First-principles data

r2SCAN+rVV10 shifted to the HSE06 gap predicts that monoclinic K3PmSm2Se6 [C2/m] has a static refractive index n(0) of 2.29, a high-frequency dielectric constant ε∞ of 5.26, a 589 nm refractive index of 2.45, a long-wavelength Δn of 0.137, an optical anisotropy Δn (589 nm) of 0.191 and an Abbe no. of 10.
r2SCAN shifted to the HSE06 gap predicts that 27H-SiC has a static refractive index n(0) of 2.50, a high-frequency dielectric constant ε∞ of 6.25, a 589 nm refractive index of 2.57, a long-wavelength Δn of 0.036, an optical anisotropy Δn (589 nm) of 0.043 and an Abbe no. of 31. In experiments on SiC (3C, F-43m), the electronic permittivity is 6.38 (infrared transmission). In experiments on SiC (hexagonal (moissanite), P63mc), the refractive index is 2.65 (single crystal). In experiments on SiC (α (4H or 6H)), the size of the birefringence is 0.043 (single crystal, at 589 nm).
r2SCAN+rVV10 shifted to the HSE06 gap predicts that cubic K8SnSb4 [Fd-3m] has a static refractive index n(0) of 2.63, a high-frequency dielectric constant ε∞ of 6.91, a 589 nm refractive index of 2.61, an E_onset (direct absorption, α = 1/μm) of 0.87 eV, a computed absorption onset relative to the band gap of 0.03 eV and an E_onset (direct absorption, α = 10/μm) of 1.66 eV.
r2SCAN+rVV10 shifted to the HSE06 gap predicts that tetragonal NaPuCl4 [P4/mmm] has a static refractive index n(0) of 1.76, a high-frequency dielectric constant ε∞ of 3.09, a 589 nm refractive index of 1.78, a long-wavelength Δn of 0.022, an optical anisotropy Δn (589 nm) of 0.027 and an Abbe no. of 40.
r2SCAN+U shifted to the HSE06 gap predicts that triclinic CaNiP2O7 [P-1] has a static refractive index n(0) of 1.69, a high-frequency dielectric constant ε∞ of 2.85, a 589 nm refractive index of 1.70, a long-wavelength Δn of 0.025, an optical anisotropy Δn (589 nm) of 0.027 and an Abbe no. of 69.
r2SCAN shifted to the HSE06 gap gives monoclinic CuInW2O8 [C2/c] a static refractive index n(0) of 2.61, a high-frequency dielectric constant ε∞ of 6.82, a 589 nm refractive index of 2.96, a long-wavelength Δn of 0.368, an optical anisotropy Δn (589 nm) of 0.722 and an E_onset (direct absorption, α = 1/μm) of 1.75 eV.
r2SCAN+rVV10 shifted to the HSE06 gap gives monoclinic NaAg2TcF8 [P2/m] a static refractive index n(0) of 2.46, a high-frequency dielectric constant ε∞ of 6.04, a 589 nm refractive index of 1.19, a long-wavelength Δn of 1.752, an optical anisotropy Δn (589 nm) of 1.007 and an E_onset (direct absorption, α = 1/μm) of 0.89 eV.
r2SCAN+rVV10 shifted to the HSE06 gap predicts that monoclinic TlSrTaS4 [P2_1/m] has a static refractive index n(0) of 2.33, a high-frequency dielectric constant ε∞ of 5.45, a 589 nm refractive index of 2.47, a long-wavelength Δn of 0.022, an optical anisotropy Δn (589 nm) of 0.015 and an Abbe no. of 13.